Computed values

formula  case  functional  remark  result
single boron solute atom on a substitutional site 5.2 Å below the (111) surface of molybdenum  -  RPBE on rescaled rev-vdW-DF2 geometries  the same calculation in rev-vdW-DF2 missed its lab check on pure metals  energy change on replacing one molybdenum atom with boron drawn from gaseous BH3 less 3/2 H2, the removed atom going to solid molybdenum 1.35 eV
substitutional tin impurity on a host site 0.7 Å below the stepped (211) face of iridium  -  rev-vdW-DF2  this method missed its lab check on pure metals  substitution energy E_sub (Sn from solid α-Sn, Ir to solid Ir) -1.46 eV; segregation energy ΔE_seg referenced to a like site 4.6 Å beneath the surface (negative values favour this site) -2.30 eV
Hf in place of one Si atom in the top plane of the Si-terminated tetragonal MoSi2(112) surface  -  RPBE on rescaled rev-vdW-DF2 geometries  the same calculation in rev-vdW-DF2 missed its lab check on pure metals  Hf_Si defect formation energy with chemical potentials from solid Hf and solid Si -0.04 eV; segregation energy ΔE_seg referenced to a like site 4.4 Å beneath the surface (negative values favour this site) -1.21 eV
P_Ni in NiSi(010) (Ni/Si-terminated, site depth 0.1 Å)  lattice constants ordered b < a < c, phosphorus displaced from the site upon relaxation  BEEF-vdW on rescaled rev-vdW-DF2 geometries  the same calculation in rev-vdW-DF2 missed its lab check on pure metals; metastable, as a structure with a displaced host atom lies lower  incorporation energy of P in place of Ni (P supplied by gaseous PH3 minus 3/2 H2, removed atom added to the ferromagnetic Ni crystal) 0.10 eV; segregation energy ΔE_seg referenced to a like site 5.0 Å beneath the surface (negative values favour this site) -2.61 eV
Sb in place of one Si atom 0.6 Å below the Ni-terminated δ-Ni2Si(100) surface  axes b < a < c, Sb relaxes off the site  RPBE on rescaled rev-vdW-DF2 geometries  the same calculation in rev-vdW-DF2 missed its lab check on pure metals; the clean slab may be magnetic  energy change on replacing one silicon atom with antimony drawn from gaseous SbH3 less 3/2 H2, the removed atom going to solid silicon -1.04 eV
single arsenic solute atom on a substitutional site 3.7 Å below the (110) surface of copper  -  BEEF-vdW on rescaled rev-vdW-DF2 geometries  the same calculation in rev-vdW-DF2 missed its lab check on pure metals  energy change on replacing one copper atom with arsenic drawn from gaseous AsH3 less 3/2 H2, the removed atom going to solid copper -0.40 eV
substitutional fluorine impurity on a host site 3.9 Å below the stepped (10-15) face of ruthenium  -  r2SCAN+rVV10 on rescaled rev-vdW-DF2 geometries  the same calculation in rev-vdW-DF2 missed its lab check on pure metals  energy to replace one ruthenium atom with fluorine, referred to gaseous HF less half a molecule of H2 and to solid ruthenium 4.39 eV
O substituting for one Ru atom at a depth of 4.3 Å in Al-terminated RuAl(100)  oxygen relaxes away from the ideal site  RPBE on rescaled rev-vdW-DF2 geometries  the same calculation in rev-vdW-DF2 missed its lab check on pure metals  O_Ru defect formation energy with chemical potentials from gas-phase H2O minus H2 for O and the elemental solid for Ru 2.60 eV